Relaxed structures from a DFT study of Al(C2H5)3 adsorbed on Al-terminated Al3Ta(110) precovered with 7.2 Cl per nm²

They can include metastable forms and reference structures, such as a clean host or a free molecule. Learned potentials proposed many of the starting structures, and made any amorphous part.

A slab (Al67C6Cl10H15Ta18), relaxed in rev-vdW-DF2 with the first 48 atoms held:
116
Lattice="10.8783 0 0 -2.7196 12.8247 0 0 0 27.5" pbc="T T F"
Al 1.36 2.138 6
Al 4.079 2.138 6
Al 6.799 2.138 6
Al 9.518 2.138 6
Al -1.36 6.412 6
Al 1.36 6.412 6
Al 4.079 6.412 6
Al 6.799 6.412 6
Al -1.36 10.687 6
Al 1.36 10.687 6
Al 4.079 10.687 6
Al 6.799 10.687 6
Al 0 0 7.36
Ta 2.72 0 7.36
Al 5.439 0 7.36
Ta 8.159 0 7.36
Ta 0 4.275 7.36
Al 2.72 4.275 7.36
Ta 5.439 4.275 7.36
Al 8.159 4.275 7.36
Al 0 8.55 7.36
Ta 2.72 8.55 7.36
Al 5.439 8.55 7.36
Ta 8.159 8.55 7.36
Al 1.36 2.138 8.72
Al 4.079 2.138 8.72
Al 6.799 2.138 8.72
Al 9.518 2.138 8.72
Al -1.36 6.412 8.72
Al 1.36 6.412 8.72
Al 4.079 6.412 8.72
Al 6.799 6.412 8.72
Al -1.36 10.687 8.72
Al 1.36 10.687 8.72
Al 4.079 10.687 8.72
Al 6.799 10.687 8.72
Ta 0 0 10.079
Al 2.72 0 10.079
Ta 5.439 0 10.079
Al 8.159 0 10.079
Al 0 4.275 10.079
Ta 2.72 4.275 10.079
Al 5.439 4.275 10.079
Ta 8.159 4.275 10.079
Ta 0 8.55 10.079
Al 2.72 8.55 10.079
Ta 5.439 8.55 10.079
Al 8.159 8.55 10.079
Al 4.07 2.158 11.421
Al 6.815 2.163 11.429
Al -1.359 6.424 11.447
Al 1.375 6.389 11.403
Al 4.079 6.403 11.436
Al 6.789 6.44 11.42
Al -1.354 10.695 11.416
Al 6.791 10.697 11.416
Al 1.348 2.145 11.456
Al 9.529 2.148 11.457
Al 1.352 10.645 11.578
Al 4.079 10.654 11.562
Ta 2.723 0.035 12.75
Ta 0.002 4.276 12.744
Ta 5.444 4.303 12.717
Ta 2.725 8.436 12.711
Ta 8.153 8.584 12.748
Ta 8.152 0.031 12.752
Al 5.439 0.035 12.853
Al 2.72 4.283 12.919
Al 5.431 8.559 12.936
Al -0.004 0.043 12.972
Al 8.171 4.298 12.995
Al -0.002 8.539 12.967
Al 4.113 2.197 14.115
Al 6.772 2.2 14.124
Al 1.331 6.391 14.107
Al 6.836 6.425 14.118
Al -1.361 10.707 14.091
Al 6.788 10.702 14.091
Al 9.504 6.421 14.208
Al 1.389 2.159 14.273
Al 9.476 2.159 14.269
Al 4.113 6.403 14.277
Cl 2.712 9.9 14.884
Al 1.085 11.803 14.94
Al 4.345 11.814 14.945
Cl -0.023 1.528 16.062
Cl 3.093 2.583 16.107
Cl 7.748 2.67 16.118
Cl 2.522 6.081 16.052
Cl 5.765 6.795 16.094
Cl -0.388 10.676 16.291
Cl 5.799 10.684 16.295
Cl -0.978 6.359 16.418
Cl 2.712 12.578 16.492
H 7.821 8.749 17.33
H 1.099 8.314 17.771
H 9.636 3.961 18.335
H 7.411 5.25 18.38
C 8.069 8.716 18.408
H 8.678 9.618 18.602
Al 9.156 7.084 18.754
C 0.992 8.385 18.866
H 6.122 7.907 19.028
H 0.536 9.365 19.082
H 6.184 9.678 19.06
C 8.185 5.388 19.157
H 0.653 6.266 19.241
C 6.777 8.766 19.243
C 9.07 4.141 19.264
H 2.013 8.405 19.286
C 0.15 7.233 19.426
H 8.486 3.226 19.465
H 9.809 4.236 20.075
H 7.631 5.544 20.102
H 6.991 8.741 20.324
H 0.081 7.318 20.528

A slab (Al67C6Cl10H15Ta18), relaxed in rev-vdW-DF2 with the first 48 atoms held:
116
Lattice="10.8783 0 0 -2.7196 12.8247 0 0 0 27.5" pbc="T T F"
Al 1.36 2.138 6
Al 4.079 2.138 6
Al 6.799 2.138 6
Al 9.518 2.138 6
Al -1.36 6.412 6
Al 1.36 6.412 6
Al 4.079 6.412 6
Al 6.799 6.412 6
Al -1.36 10.687 6
Al 1.36 10.687 6
Al 4.079 10.687 6
Al 6.799 10.687 6
Al 0 0 7.36
Ta 2.72 0 7.36
Al 5.439 0 7.36
Ta 8.159 0 7.36
Ta 0 4.275 7.36
Al 2.72 4.275 7.36
Ta 5.439 4.275 7.36
Al 8.159 4.275 7.36
Al 0 8.55 7.36
Ta 2.72 8.55 7.36
Al 5.439 8.55 7.36
Ta 8.159 8.55 7.36
Al 1.36 2.138 8.72
Al 4.079 2.138 8.72
Al 6.799 2.138 8.72
Al 9.518 2.138 8.72
Al -1.36 6.412 8.72
Al 1.36 6.412 8.72
Al 4.079 6.412 8.72
Al 6.799 6.412 8.72
Al -1.36 10.687 8.72
Al 1.36 10.687 8.72
Al 4.079 10.687 8.72
Al 6.799 10.687 8.72
Ta 0 0 10.079
Al 2.72 0 10.079
Ta 5.439 0 10.079
Al 8.159 0 10.079
Al 0 4.275 10.079
Ta 2.72 4.275 10.079
Al 5.439 4.275 10.079
Ta 8.159 4.275 10.079
Ta 0 8.55 10.079
Al 2.72 8.55 10.079
Ta 5.439 8.55 10.079
Al 8.159 8.55 10.079
Al 4.08 2.141 11.389
Al 6.792 2.112 11.39
Al 9.518 2.139 11.444
Al 1.368 2.168 11.397
Al 1.372 6.404 11.414
Al 9.509 6.403 11.415
Al 4.068 10.694 11.416
Al 6.805 10.696 11.418
Al 4.094 6.367 11.561
Al 6.796 6.356 11.581
Al -1.363 10.743 11.58
Al 1.35 10.735 11.566
Ta 2.713 0.124 12.695
Ta 5.444 4.147 12.729
Ta 0.007 4.273 12.735
Ta 8.154 0.002 12.771
Ta 2.719 8.543 12.819
Ta 8.155 8.55 12.825
Al 2.735 4.281 12.891
Al 8.168 4.258 12.936
Al -0.005 8.526 12.87
Al 5.439 8.566 12.87
Al 2.696 12.81 12.934
Al 0.001 0.036 12.964
Al 6.809 2.11 14.037
Al 4.073 2.136 14.099
Al 1.355 2.176 14.108
Al 1.346 6.33 14.095
Al 9.532 6.331 14.095
Al 4.083 10.743 14.1
Al 6.787 10.759 14.099
Al 9.514 2.167 14.222
Cl 5.432 5.539 14.916
Al 3.83 7.387 14.926
Al 7.047 7.382 14.928
Al -1.607 9.719 14.922
Al 1.583 9.698 14.914
Cl -0.008 11.566 14.892
Cl 2.73 2.43 16.047
H 5.66 1.014 16.28
H 6.849 2.374 16.347
Cl 2.396 6.201 16.28
Cl 8.468 6.173 16.275
Cl 3.001 10.848 16.289
Cl 7.841 10.919 16.278
Cl 9.922 2.524 16.436
Cl 5.439 8.202 16.487
Cl -0.02 8.898 16.486
H 7.879 0.021 16.875
C 6.357 1.569 16.948
C 7.391 0.674 17.624
H 5.728 2.12 17.666
H 4.161 12.817 18.327
Al 8.834 1.711 18.536
H 7.676 4.017 18.512
H 7.928 12.724 18.677
H 1.123 2.062 18.771
C 10.353 0.729 19.344
C 8.298 3.484 19.255
H 9.189 4.121 19.403
C 0.701 1.595 19.676
H 1.514 1.018 20.149
H 9.987 0.237 20.266
H 0.444 2.414 20.367
H 6.609 2.753 20.465
C 7.525 3.356 20.581
H 7.213 4.332 20.989
H 8.131 2.865 21.36

A slab (Al67C6Cl10H15Ta18), relaxed in rev-vdW-DF2 with the first 48 atoms held:
116
Lattice="10.8783 0 0 -2.7196 12.8247 0 0 0 27.5" pbc="T T F"
Al 1.36 2.138 6
Al 4.079 2.138 6
Al 6.799 2.138 6
Al 9.518 2.138 6
Al -1.36 6.412 6
Al 1.36 6.412 6
Al 4.079 6.412 6
Al 6.799 6.412 6
Al -1.36 10.687 6
Al 1.36 10.687 6
Al 4.079 10.687 6
Al 6.799 10.687 6
Al 0 0 7.36
Ta 2.72 0 7.36
Al 5.439 0 7.36
Ta 8.159 0 7.36
Ta 0 4.275 7.36
Al 2.72 4.275 7.36
Ta 5.439 4.275 7.36
Al 8.159 4.275 7.36
Al 0 8.55 7.36
Ta 2.72 8.55 7.36
Al 5.439 8.55 7.36
Ta 8.159 8.55 7.36
Al 1.36 2.138 8.72
Al 4.079 2.138 8.72
Al 6.799 2.138 8.72
Al 9.518 2.138 8.72
Al -1.36 6.412 8.72
Al 1.36 6.412 8.72
Al 4.079 6.412 8.72
Al 6.799 6.412 8.72
Al -1.36 10.687 8.72
Al 1.36 10.687 8.72
Al 4.079 10.687 8.72
Al 6.799 10.687 8.72
Ta 0 0 10.079
Al 2.72 0 10.079
Ta 5.439 0 10.079
Al 8.159 0 10.079
Al 0 4.275 10.079
Ta 2.72 4.275 10.079
Al 5.439 4.275 10.079
Ta 8.159 4.275 10.079
Ta 0 8.55 10.079
Al 2.72 8.55 10.079
Ta 5.439 8.55 10.079
Al 8.159 8.55 10.079
Al 4.071 2.156 11.421
Al 6.815 2.161 11.43
Al 1.372 6.388 11.404
Al 4.077 6.401 11.436
Al 6.787 6.44 11.418
Al -1.355 10.696 11.414
Al 6.79 10.699 11.414
Al 1.347 2.144 11.461
Al 9.53 2.148 11.463
Al -1.357 6.426 11.457
Al 1.352 10.645 11.576
Al 4.078 10.655 11.561
Ta 5.445 4.3 12.715
Ta 2.724 8.437 12.708
Ta 8.149 8.589 12.74
Ta 2.724 0.032 12.751
Ta 8.151 0.029 12.752
Ta 0 4.277 12.758
Al 5.439 0.033 12.855
Al 2.721 4.279 12.918
Al 5.429 8.563 12.933
Al -0.003 0.038 12.968
Al 8.169 4.296 13.003
Al -0.005 8.54 12.959
Al 4.114 2.196 14.115
Al 6.774 2.2 14.126
Al 1.327 6.39 14.104
Al 6.846 6.427 14.108
Al -1.356 10.702 14.092
Al 6.787 10.702 14.088
Al 9.514 6.414 14.232
Al 1.386 2.158 14.283
Al 9.478 2.154 14.278
Al 4.118 6.404 14.266
Cl 2.712 9.897 14.885
Al 1.082 11.8 14.945
Al 4.346 11.808 14.945
Cl -0.025 1.437 16.043
Cl 2.538 6.076 16.028
Cl 3.072 2.579 16.102
Cl 7.782 2.683 16.118
Cl 5.754 6.802 16.07
Cl -0.383 10.675 16.308
Cl 5.802 10.679 16.301
Cl -1.062 6.928 16.412
Cl 2.715 12.578 16.493
H 0.552 4.366 17.353
H 1.366 8.226 17.733
H 7.573 8.691 17.815
C 0.575 4.21 18.444
H 0.789 3.14 18.609
H 7.122 6.268 18.59
H 9.297 4.063 18.691
H 1.439 4.775 18.829
C 1.402 8.119 18.828
C 7.294 8.429 18.85
H 6.207 8.599 18.941
Al -1.247 6.571 18.966
H 1.981 7.206 19.042
C -0.738 4.654 19.096
C 7.698 6.991 19.193
H -0.546 9.002 19.211
H 1.99 8.97 19.215
C -0.006 8.062 19.432
H 7.792 9.158 19.509
H -0.716 4.421 20.179
H 7.441 6.766 20.246
H 0.066 8.027 20.538

A slab (Al67C6Cl10H15Ta18), relaxed in rev-vdW-DF2 with the first 48 atoms held:
116
Lattice="10.8783 0 0 -2.7196 12.8247 0 0 0 27.5" pbc="T T F"
Al 1.36 2.138 6
Al 4.079 2.138 6
Al 6.799 2.138 6
Al 9.518 2.138 6
Al -1.36 6.412 6
Al 1.36 6.412 6
Al 4.079 6.412 6
Al 6.799 6.412 6
Al -1.36 10.687 6
Al 1.36 10.687 6
Al 4.079 10.687 6
Al 6.799 10.687 6
Al 0 0 7.36
Ta 2.72 0 7.36
Al 5.439 0 7.36
Ta 8.159 0 7.36
Ta 0 4.275 7.36
Al 2.72 4.275 7.36
Ta 5.439 4.275 7.36
Al 8.159 4.275 7.36
Al 0 8.55 7.36
Ta 2.72 8.55 7.36
Al 5.439 8.55 7.36
Ta 8.159 8.55 7.36
Al 1.36 2.138 8.72
Al 4.079 2.138 8.72
Al 6.799 2.138 8.72
Al 9.518 2.138 8.72
Al -1.36 6.412 8.72
Al 1.36 6.412 8.72
Al 4.079 6.412 8.72
Al 6.799 6.412 8.72
Al -1.36 10.687 8.72
Al 1.36 10.687 8.72
Al 4.079 10.687 8.72
Al 6.799 10.687 8.72
Ta 0 0 10.079
Al 2.72 0 10.079
Ta 5.439 0 10.079
Al 8.159 0 10.079
Al 0 4.275 10.079
Ta 2.72 4.275 10.079
Al 5.439 4.275 10.079
Ta 8.159 4.275 10.079
Ta 0 8.55 10.079
Al 2.72 8.55 10.079
Ta 5.439 8.55 10.079
Al 8.159 8.55 10.079
Al 4.068 2.149 11.447
Al 6.813 2.142 11.402
Al 1.326 2.161 11.392
Al -1.335 6.423 11.401
Al 1.389 6.42 11.429
Al 4.105 6.416 11.412
Al 6.828 6.406 11.445
Al -1.344 10.678 11.414
Al 4.054 10.66 11.438
Al 6.783 10.667 11.427
Al 9.52 2.158 11.603
Al 1.366 10.672 11.584
Ta 5.47 4.293 12.728
Ta 2.771 8.493 12.741
Ta 8.187 8.527 12.734
Ta 2.703 0.01 12.796
Ta 0.041 4.366 12.759
Ta 5.415 12.798 12.761
Al 10.861 0.018 12.942
Al 8.176 4.285 12.901
Al 0.024 8.527 12.898
Al 5.468 8.519 12.908
Al 5.419 0.03 12.972
Al 2.755 4.312 13.036
Al 1.45 2.127 13.962
Al 6.807 2.18 14.061
Al -1.334 6.43 14.139
Al 4.09 6.413 14.108
Al 6.881 10.611 14.133
Al -1.36 10.658 14.085
Al 4.205 10.745 14.116
Al 4.108 2.256 14.168
Al 1.389 6.437 14.202
Al 6.808 6.407 14.288
Al 9.035 0.819 15.116
Cl 2.393 9.726 15.078
Al 0.953 11.824 15.085
Cl -0.198 3.102 15.153
H 2.886 4.508 16.044
Cl 5.534 10.209 16.008
H 3.254 1.879 16.141
Cl 8.376 5.912 16.054
Cl 5.164 6.746 16.103
Cl 7.566 2.26 16.265
Cl 0.883 6.809 16.311
Cl -0.588 10.543 16.292
H 4.837 2.784 16.402
Cl 10.254 0.117 16.738
C 3.802 2.626 16.764
Cl 2.263 12.457 16.81
C 3.016 3.911 16.968
H 2.005 3.707 17.354
H 3.523 4.572 17.687
H 1.747 0.307 18.12
Al 4.057 1.379 18.355
C 2.391 0.54 18.986
H 6.43 2.156 19.016
H 0.403 11.314 19.287
H 1.82 1.293 19.563
C 5.588 1.695 19.558
C -0.128 12.103 19.843
H 5.966 0.722 19.922
H -1.084 11.671 20.182
H 4.86 3.577 20.443
H 0.47 12.314 20.744
C 5.192 2.575 20.761
H 4.366 2.132 21.338
H 6.029 2.725 21.461

A slab (Al67C6Cl10H15Ta18), relaxed in rev-vdW-DF2 with the first 48 atoms held:
116
Lattice="10.8783 0 0 -2.7196 12.8247 0 0 0 27.5" pbc="T T F"
Al 1.36 2.138 6
Al 4.079 2.138 6
Al 6.799 2.138 6
Al 9.518 2.138 6
Al -1.36 6.412 6
Al 1.36 6.412 6
Al 4.079 6.412 6
Al 6.799 6.412 6
Al -1.36 10.687 6
Al 1.36 10.687 6
Al 4.079 10.687 6
Al 6.799 10.687 6
Al 0 0 7.36
Ta 2.72 0 7.36
Al 5.439 0 7.36
Ta 8.159 0 7.36
Ta 0 4.275 7.36
Al 2.72 4.275 7.36
Ta 5.439 4.275 7.36
Al 8.159 4.275 7.36
Al 0 8.55 7.36
Ta 2.72 8.55 7.36
Al 5.439 8.55 7.36
Ta 8.159 8.55 7.36
Al 1.36 2.138 8.72
Al 4.079 2.138 8.72
Al 6.799 2.138 8.72
Al 9.518 2.138 8.72
Al -1.36 6.412 8.72
Al 1.36 6.412 8.72
Al 4.079 6.412 8.72
Al 6.799 6.412 8.72
Al -1.36 10.687 8.72
Al 1.36 10.687 8.72
Al 4.079 10.687 8.72
Al 6.799 10.687 8.72
Ta 0 0 10.079
Al 2.72 0 10.079
Ta 5.439 0 10.079
Al 8.159 0 10.079
Al 0 4.275 10.079
Ta 2.72 4.275 10.079
Al 5.439 4.275 10.079
Ta 8.159 4.275 10.079
Ta 0 8.55 10.079
Al 2.72 8.55 10.079
Ta 5.439 8.55 10.079
Al 8.159 8.55 10.079
Al 4.071 2.157 11.421
Al 6.814 2.162 11.429
Al 1.372 6.389 11.407
Al 4.077 6.4 11.437
Al 6.788 6.44 11.424
Al -1.355 10.697 11.412
Al 6.79 10.698 11.414
Al 1.347 2.145 11.459
Al 9.528 2.149 11.463
Al -1.356 6.428 11.455
Al 1.354 10.646 11.573
Al 4.078 10.652 11.563
Ta 2.723 0.034 12.745
Ta 8.15 0.028 12.75
Ta 5.446 4.3 12.716
Ta 2.723 8.434 12.712
Ta 8.15 8.592 12.742
Ta -0.001 4.28 12.76
Al 5.438 0.036 12.853
Al 2.72 4.278 12.918
Al -0.002 8.549 12.949
Al 5.43 8.556 12.936
Al -0.004 0.038 12.964
Al 8.169 4.293 13.008
Al 4.112 2.198 14.115
Al 6.772 2.199 14.124
Al 1.329 6.396 14.121
Al 6.848 6.424 14.123
Al -1.356 10.707 14.09
Al 6.784 10.703 14.088
Al 9.512 6.428 14.219
Al 9.476 2.148 14.277
Al 1.386 2.155 14.277
Al 4.123 6.397 14.271
Cl 2.702 9.904 14.879
Al 1.078 11.817 14.946
Al 4.339 11.805 14.939
Cl -0.017 1.432 16.037
Cl 2.554 6.01 16.026
Cl 3.076 2.559 16.11
Cl 7.776 2.662 16.118
Cl 5.767 6.796 16.093
Cl -0.826 7.044 16.332
Cl -0.4 10.716 16.308
Cl 5.786 10.671 16.293
Cl 2.714 12.58 16.492
H -0.471 4.212 17.446
H 1.722 8.544 17.512
H 7.851 8.747 17.5
C -0.67 4.053 18.52
H 9.724 3.065 18.611
H 8.361 5.205 18.626
C 1.895 8.456 18.597
C 7.738 8.723 18.597
H 1.766 6.283 18.747
H 7.093 7.86 18.828
H 2.988 8.499 18.752
H 7.179 9.63 18.886
H 0.311 3.979 19.016
Al -0.701 6.987 18.954
C 9.356 5.186 19.108
H 1.466 9.358 19.064
H -1.163 9.508 19.056
C 1.269 7.175 19.167
C -1.78 8.623 19.295
H 9.158 4.991 20.179
H 1.461 7.123 20.257
H 8.956 8.656 20.393

A slab (Al66Cl10Ta18), relaxed in rev-vdW-DF2 with the first 48 atoms held:
94
Lattice="10.8783 0 0 -2.7196 12.8247 0 0 0 27.5" pbc="T T F"
Al 1.36 2.138 6
Al 4.079 2.138 6
Al 6.799 2.138 6
Al 9.518 2.138 6
Al -1.36 6.412 6
Al 1.36 6.412 6
Al 4.079 6.412 6
Al 6.799 6.412 6
Al -1.36 10.687 6
Al 1.36 10.687 6
Al 4.079 10.687 6
Al 6.799 10.687 6
Al 0 0 7.36
Ta 2.72 0 7.36
Al 5.439 0 7.36
Ta 8.159 0 7.36
Ta 0 4.275 7.36
Al 2.72 4.275 7.36
Ta 5.439 4.275 7.36
Al 8.159 4.275 7.36
Al 0 8.55 7.36
Ta 2.72 8.55 7.36
Al 5.439 8.55 7.36
Ta 8.159 8.55 7.36
Al 1.36 2.138 8.72
Al 4.079 2.138 8.72
Al 6.799 2.138 8.72
Al 9.518 2.138 8.72
Al -1.36 6.412 8.72
Al 1.36 6.412 8.72
Al 4.079 6.412 8.72
Al 6.799 6.412 8.72
Al -1.36 10.687 8.72
Al 1.36 10.687 8.72
Al 4.079 10.687 8.72
Al 6.799 10.687 8.72
Ta 0 0 10.079
Al 2.72 0 10.079
Ta 5.439 0 10.079
Al 8.159 0 10.079
Al 0 4.275 10.079
Ta 2.72 4.275 10.079
Al 5.439 4.275 10.079
Ta 8.159 4.275 10.079
Ta 0 8.55 10.079
Al 2.72 8.55 10.079
Ta 5.439 8.55 10.079
Al 8.159 8.55 10.079
Al 4.079 2.143 11.395
Al 6.79 2.114 11.383
Al 1.366 2.169 11.4
Al 1.372 6.404 11.416
Al 9.511 6.402 11.416
Al 4.067 10.693 11.413
Al 6.805 10.695 11.416
Al 9.518 2.14 11.458
Al 4.093 6.368 11.559
Al 6.799 6.356 11.581
Al -1.363 10.744 11.579
Al 1.348 10.734 11.564
Ta 2.712 0.126 12.695
Ta 5.447 4.154 12.735
Ta 0.009 4.272 12.747
Ta 2.72 8.547 12.823
Ta 8.159 8.551 12.826
Ta 5.429 12.822 12.751
Al 2.738 4.272 12.895
Al 8.17 4.251 12.933
Al -0.001 8.53 12.873
Al 5.442 8.57 12.869
Al 2.692 12.801 12.926
Al -0.002 0.039 12.955
Al 6.809 2.098 14.006
Al 4.077 2.129 14.111
Al 1.352 2.178 14.117
Al 1.349 6.333 14.095
Al 9.533 6.331 14.096
Al 4.093 10.751 14.092
Al 6.793 10.768 14.095
Al 9.514 2.152 14.277
Cl 5.435 5.553 14.913
Al 3.828 7.397 14.929
Al 7.05 7.391 14.929
Al -1.604 9.72 14.924
Al 1.597 9.724 14.914
Cl -0.007 11.569 14.888
Cl 2.723 2.41 16.059
Cl 2.402 6.204 16.282
Cl 8.469 6.186 16.281
Cl 3.025 10.923 16.274
Cl 7.851 10.921 16.279
Cl 9.51 2.133 16.457
Cl 5.437 8.212 16.488
Cl 0.001 8.913 16.488
